We ran DFT (PBEsol) on the (11-20) surface of FePtNi [P3m1] (4.0 Å slab) and found that its electronic DOS in a window of about ±0.2 eV centered on the Fermi energy is 1.136 states/eV per atom, its DOS spin polarization near EF is -60.48 % and its largest local magnetic moment (spin contribution) is 2.960 μB.

We ran BLYP on WIrO4 [Cmmm] and found that its electronic DOS in a window of about ±0.2 eV centered on the Fermi energy is 0.282 states/eV per atom.

When the (100) surface of KNi2Se2 [I4/mmm] (7.7 Å slab) is calculated with DFT-LDA, the electronic DOS in a window of about ±0.2 eV centered on the Fermi energy is 1.056 states/eV per atom.

When the (110) surface of CsCl-type RuAl (4.2 Å slab) is calculated with DFT (PBEsol), the electronic DOS in a window of about ±0.2 eV centered on the Fermi energy is 1.575 states/eV per atom.

We ran DFT (r2SCAN) on the (110) surface of inverse Heusler Mn2RuSi (8.1 Å slab) and found that its electronic DOS in a window of about ±0.2 eV centered on the Fermi energy is 0.687 states/eV per atom, its DOS spin polarization near EF is -0.23 % and its largest local magnetic moment (spin contribution) is 3.669 μB.

When In3Te4 [R-3m] is calculated with PBE+D3(BJ), the electronic DOS in a window of about ±0.2 eV centered on the Fermi energy is 0.234 states/eV per atom.

When the (100) surface of PtNiSi2 [Pmn2_1] (7.0 Å slab) is calculated with DFT (PBE), the electronic DOS in a window of about ±0.2 eV centered on the Fermi energy is 0.409 states/eV per atom.

We ran DFT (PBE) on the (010) surface of beta-WP2 (16.8 Å slab) and found that its electronic DOS in a window of about ±0.2 eV centered on the Fermi energy is 0.324 states/eV per atom.

We ran DFT (r2SCAN) on PtCu2Al2 [C2/m] and found that its electronic DOS in a window of about ±0.2 eV centered on the Fermi energy is 0.278 states/eV per atom.

When a (11-20) surface slab of ZrWC2 (~9 Å thick, indexed on the ordered crystal's axes, outermost W replaced by Ta) is calculated with DFT (PBEsol), the electronic DOS in a window of about ±0.2 eV centered on the Fermi energy is 0.497 states/eV per atom.

When the (010) surface of VMo2GeSi5 [Cm] (9.0 Å slab) is calculated with DFT (r2SCAN), the electronic DOS in a window of about ±0.2 eV centered on the Fermi energy is 0.489 states/eV per atom, the DOS spin polarization near EF is 1.07 % and the largest local magnetic moment (spin contribution) is 1.572 μB.

We ran vdW-DF2 on the (101) surface of Ni2B [I4/mcm] (8.0 Å slab) and found that its electronic DOS in a window of about ±0.2 eV centered on the Fermi energy is 0.604 states/eV per atom.

We ran DFT (PBEsol) on Mg2AgSn2 [I4_1/amd] and found that its electronic DOS in a window of about ±0.2 eV centered on the Fermi energy is 0.417 states/eV per atom.

When a (11-20) film of AuPdSn2 (about 8 Å thick) is calculated with DFT (PBE), the electronic DOS in a window of about ±0.2 eV centered on the Fermi energy is 0.642 states/eV per atom.

When the (010) surface of C54 TiGe2 [Fddd] (10.8 Å slab) is calculated with DFT (PBE), the electronic DOS in a window of about ±0.2 eV centered on the Fermi energy is 0.529 states/eV per atom.

We ran DFT (r2SCAN) on VO2(R) and found that its electronic DOS in a window of about ±0.2 eV centered on the Fermi energy is 0.460 states/eV per atom, its DOS spin polarization near EF is 100 % and its largest local magnetic moment (spin contribution) is 1.126 μB.

When CoNiAl2 [P4/mmm] is calculated with DFT (PBE), the electronic DOS in a window of about ±0.2 eV centered on the Fermi energy is 0.586 states/eV per atom and the ⟨vF⟩ is 3.522 10⁵ m/s.

We ran DFT (r2SCAN) on the (010) surface of PtAuSn8 [C222] (5.9 Å slab) (remark: doubtful) and found that its electronic DOS in a window of about ±0.2 eV centered on the Fermi energy is 0.185 states/eV per atom.

When a (11-20) film of VB2 (about 8 Å thick, with Mo for the outermost V) is calculated with WC, the electronic DOS in a window of about ±0.2 eV centered on the Fermi energy is 0.426 states/eV per atom.

We ran DFT (PBEsol) on the (111) surface of Sc3Al [Pm-3m] (5.1 Å film) and found that its electronic DOS in a window of about ±0.2 eV centered on the Fermi energy is 1.645 states/eV per atom.

We ran PBE+D3(BJ) on the (001) surface of Sr2CuO4 [I4/mmm] (12.4 Å slab) (remark: doubtful) and found that its electronic DOS in a window of about ±0.2 eV centered on the Fermi energy is 0.414 states/eV per atom.

We ran optB88-vdW on In2GaSe4 [P3m1] and found that its electronic DOS in a window of about ±0.2 eV centered on the Fermi energy is 0.438 states/eV per atom.

When the (110) surface of WMoN [I4_1md] (4.5 Å slab) is calculated with DFT (PBE), the electronic DOS in a window of about ±0.2 eV centered on the Fermi energy is 0.992 states/eV per atom.

When the (110) surface of FeCo2Pt3 [P4/mmm] (7.5 Å slab) is calculated with DFT (PBEsol), the electronic DOS in a window of about ±0.2 eV centered on the Fermi energy is 1.252 states/eV per atom, the DOS spin polarization near EF is -59.34 % and the largest local magnetic moment (spin contribution) is 3.069 μB.

When TiNbAl6 [C2/m] is calculated with DFT (r2SCAN), the electronic DOS in a window of about ±0.2 eV centered on the Fermi energy is 0.311 states/eV per atom.

When the (100) surface of CaRuO3 [Pnma] (8.3 Å slab) is calculated with DFT (PBEsol), the electronic DOS in a window of about ±0.2 eV centered on the Fermi energy is 0.567 states/eV per atom and the DOS spin polarization near EF is -18.62 %.

We ran revPBE on the (110) surface of ZrTi2N2O [I4mm] (8.7 Å slab) and found that its electronic DOS in a window of about ±0.2 eV centered on the Fermi energy is 0.491 states/eV per atom.

We ran DFT (PBEsol) on the (111) surface of MgZr3 [Pm-3m] (10.2 Å slab) and found that its electronic DOS in a window of about ±0.2 eV centered on the Fermi energy is 1.260 states/eV per atom.

We ran DFT (r2SCAN) on MnFe6 [C2/m] and found that its electronic DOS in a window of about ±0.2 eV centered on the Fermi energy is 0.725 states/eV per atom, its DOS spin polarization near EF is -58.32 % and its largest local magnetic moment (spin contribution) is 3.063 μB.

We ran DFT (r2SCAN) on the (11-20) surface of Zr2CN [R-3m] (4.9 Å slab) and found that its electronic DOS in a window of about ±0.2 eV centered on the Fermi energy is 0.355 states/eV per atom.

We ran DFT-LDA on the (100) surface of D022 VAl3 [I4/mmm] (7.5 Å slab) and found that its electronic DOS in a window of about ±0.2 eV centered on the Fermi energy is 0.778 states/eV per atom, its DOS spin polarization near EF is 0.90 % and its largest local magnetic moment (spin contribution) is 0.408 μB.

We ran DFT (PBE) on SrFe2As2 [I4/mmm] (remark: doubtful) and found that its electronic DOS in a window of about ±0.2 eV centered on the Fermi energy is 0.621 states/eV per atom.